{"formula": "OH-terminated α-cristobalite SiO2(101) with 4.9 single Si-OH groups per nm²", "case": "band of the O-H stretch of OH bonded to Hf and Si (one mode per cell) at the reacting site before the step Hf-O-H* + AlMe3 → Hf-O-AlMe2* + CH4 (earlier: HfCl4 binds at O-H and loses Cl as HCl, then H2O replaces the grafted group's Cl with OH, releasing HCl (three times)), 1.6 nm² supercell", "xc": "rev-vdW-DF2", "avg. bond length (stretching bonds) [angstrom]": 0.979}